Calculated properties

aluminum nitride (AlN), interstitial Cr atom by r2SCAN → dNN(Cr–N) at q = +3 1.94 Å, dNN(Cr–N) at q = +2 2.05 Å, dNN(Cr–N) at q = +1 2.12 Å, dNN(Cr–N) at q = 0 2.15 Å
α-silicon nitride (space group P31c, #159), interstitial Cr atom by r2SCAN (remark: this charge state isn't settled) → dNN(Cr–N) at q = -2 2.07 Å